DFT results

DFT (PBEsol) predicts that a two-dimensional crystal of Hf₂S₃Se has an ionization energy of 5.93 eV. DFT (PBE) gives cubic monostrontium ruthenate (space group Pm-3m, no. 221) (remark: not the ground state) a length of lattice vector a of 3.972 angstrom, a crystallographic density Dx of 6.271 g/cc and a nearest-neighbor distance averaged over all atoms of 2.151 angstrom. When SrRuO3 (orthorhombic perovskite, Pnma) is measured, the density is 6518 kg/m³. PW91 gives chromium disilicide (space group Fm-3m, no. 225) a lowest zone-center optical phonon frequency (negative if imaginary) of 239.8 1/cm. DFT (PBEsol) gives InGa₃O₆ (space group R3, no. 146) (+2.4% biaxial strain in the (0001) plane) a V/N of 10.7 Å³/atom.